Rb6I2Cl3 (#12) by r2SCAN+rVV10 → shortest Rb–Cl distance 3.30 Å, shortest Rb–I distance 3.59 Å
BaSrZn10 (#47) by r²SCAN → volume per atom 18.9 Å³/atom
MnCr2VO6 (#1) by r2SCAN+U → bandgap pressure coefficient α_P -14.7 meV/GPa, computed bandgap volume deformation potential α_V 3.02 eV, computed a_V (lowest direct gap) 3.38 eV, d ln M/d ln V 0.20, modulus of hydrostatic compression 205 GPa
HfVPd14 (#123) by r²SCAN → magnitude of the V spin magnetic moment with spin-orbit coupling 1.63 μ_B, total spin moment (SOC included) 1.78 μB per formula unit
SrNiGa3 (#63) by r²SCAN → volume per atom 18.9 Å³/atom
Pb4SnF10 (#166) by r2SCAN shifted to the HSE06 gap → E_onset (direct absorption, α = 1/μm) 4.67 eV, computed E_onset − E_g 0.15 eV, E_onset (direct absorption, α = 10/μm) 5.19 eV, α_dir(589 nm) 0.00 per μm, maximum theoretical PV efficiency for a 0.5-micrometer-thick absorber (direct absorption only) 0.0 %
Sr2GaGe3 (#8) by r²SCAN (remark: metallic, and in good metals electrons carry most of the heat) → K/μ 1.39, longitudinal elastic wave velocity (v_l) 4.43 km/s, transverse speed of sound 2.68 km/s, average acoustic velocity 2.96 km/s, Debye temperature (Θ_D) 301 K, lower limit of lattice thermal conductivity 0.63 W/m·K
CoRhZnGa (F-43m) by r²SCAN → enthalpy of formation -0.37 eV atom⁻¹
Ba2LaVO6 (#225) by r2SCAN + SOC → VB split-off energy 0.018 eV, SOC-induced valence-band spin splitting 0.00 meV, k-linear spin-splitting coefficient of the valence band 0.00 eV Å, conduction-band spin splitting 0.00 meV, conduction-band spin-splitting constant α 0.00 eV Å
BiTiAsO5 (#2) by r2SCAN+rVV10 → effective mass of electrons 1.50 m_e
Ca2CuAuAs2 (#187) by r²SCAN → zz component of the Ca electric-field-gradient tensor in its principal axis system -0.04 ×10²¹ V/m², zz component of the Cu electric-field-gradient tensor in its principal axis system 7.55 ×10²¹ V/m², quadrupole asymmetry parameter for copper 0.00, Cu quadrupolar coupling magnitude 40.2 MHz, position of the highest-frequency peak in the copper NQR spectrum 20.1 MHz
K2Ba2NpO6 (#12) by r²SCAN → magnetic moment per atom 0.09 μB per atom
K3VO3Se (#11) by r2SCAN shifted to the HSE06 gap → long-wavelength refractive index 1.84, high-frequency dielectric constant 3.37, index of refraction at 589 nm 1.90, optical birefringence (λ → ∞) 0.110, refractive-index anisotropy at 589 nm 0.161, V-number 18
Ba2RuO5 (#107) by r2SCAN shifted to the HSE06 gap → computed E_onset − E_g 0.28 eV, E_onset (direct absorption, α = 10/μm) 2.33 eV, α_dir(589 nm) 0.00 per μm, maximum theoretical PV efficiency for a 0.5-micrometer-thick absorber (direct absorption only) 8.4 %
TlCu(CO3)(OH) (#176) by HSE06 → computed E_gap 3.91 eV
CaFeV(P2O7)2 (#1) by r2SCAN+U shifted to the HSE06 gap → long-wavelength refractive index 1.77, high-frequency dielectric constant 3.15, index of refraction at 589 nm 1.78, optical birefringence (λ → ∞) 0.093, refractive-index anisotropy at 589 nm 0.258, E_onset (direct absorption, α = 1/μm) 1.85 eV
C10H6Br4Cl2HgN2 (P-4b2) by r2SCAN + SOC → SOC-induced valence-band spin splitting 19 meV, k-linear spin-splitting coefficient of the valence band 0.10 eV Å, conduction-band spin splitting 0.00 meV
Y2Cu4SnGe3 (P-4m2) by r²SCAN → interband contribution to ε_2 at 0.5 eV 37, interband contribution to ε_2 at 0.75 eV 28, interband contribution to ε_2 at 1 eV 19, interband contribution to ε_2 at 1.25 eV 21, interband contribution to ε_2 at 1.5 eV 19, interband contribution to ε_2 at 2 eV 21
Ti2MnPtC (#123) by r2SCAN + SOC → magnetic anisotropy constant K -10.8 MJ/m³, E_MAE -4.5 meV per magnetic atom
LaCu3Ga2 (#65) by r²SCAN → Re ε_r at 633 nm wavelength -8.5, optical dielectric constant (imaginary part, 633 nm) 21
Cs3ClF2 (#164) by r2SCAN+rVV10 → splitting of the top two valence bands 0.00 eV
BaPdF5 (#2) by r²SCAN → n(Ba 5p) per atom summed over filled states 6.0, barycentre of the filled part of the Ba 5p band referenced to the valence band edge E_v -10.72 eV, n(Pd 4d) per atom summed over filled states 8.0, barycentre of the filled part of the Pd 4d band referenced to the valence band edge E_v -2.86 eV, n(F 2p) per atom summed over filled states 5.6, barycentre of the filled part of the F 2p band referenced to the valence band edge E_v -3.86 eV
Sr3TeSe2 (#71) by r2SCAN+rVV10 shifted to the HSE06 gap → long-wavelength refractive index 2.23, high-frequency dielectric constant 4.99, index of refraction at 589 nm 2.36, optical birefringence (λ → ∞) 0.003, refractive-index anisotropy at 589 nm 0.005, V-number 12
Ca3Y5 (#123) by r²SCAN → volume per atom 36.9 Å³/atom